Computed values

formula  symmetry  system  method  near-Fermi-level density of states (DOS, window half-width ≈ 0.2 eV) [states/eV per atom]  ΔE vs. the undeformed cell [meV/atom]  average in-plane normal stress (+ tensile, − compressive) [GPa]
orthorhombic B₅CMg₃  Amm2  biaxially strained by -2.4% in the (010) plane  DFT-PBE  0.144  14.72  -10.85